Computed values

evGW0@PBEsol predicts that tetragonal Cu₄La₄O₄SSe₃ (space group No. 99) (-0.8% axial strain in the [110] direction) has a calculated energy band gap of 2.71 eV.
DFT-HSE06 gives MgZn4Se2Te3 (space group R3m) a calculated energy band gap of 1.60 eV.
vdW-DF2 predicts that hexagonal AlNiPdTi (space group No. 187) (-1% (101̄0) biaxial strain) has a calculated energy band gap of 0.00 eV.
DFT (LDA) predicts that monoclinic S₆TaZr₂ (space group No. 12) has a calculated energy band gap of 0.00 eV.
evGW0@r²SCAN gives Li2HgGeS2Se2 (space group Fmm2) (+2% biaxial strain in the (001) plane) a calculated energy band gap of 2.55 eV.
r²SCANh gives trigonal InO₄W (space group No. 164) (ε_biax = -3% in the (101̄0) plane, all other strains zero) a calculated energy band gap of 4.56 eV.
r²SCAN+rVV10 gives Pb2CrWO6 (space group Fm-3m) (+1.6% uniaxial strain along [110]) a calculated energy band gap of 0.00 eV.
GW (G0W0 from HSE06) predicts that NaCaLaBr6 (space group P3) has a calculated energy band gap of 6.50 eV.
optB88-vdW gives Nb2Sn3Se10 (space group C2/m) a calculated energy band gap of 0.00 eV.
HISS gives weberite-type La₃NbO₇ (space group No. 62) (+1.2% (100) biaxial strain) a calculated energy band gap of 5.21 eV. As measured, unstrained La3NbO7 (phase not stated) has a band gap of 3.9 eV (powder).
DFT-HSE06 gives orthorhombic As₃BiC₂Y₈ (space group No. 38) (in the unit cell of Y₈C₂BiSb₃) a calculated energy band gap of 0.00 eV.
r²SCAN-L predicts that Ni3Te4 (space group R-3m) (at 20 GPa) has a calculated energy band gap of 0.00 eV.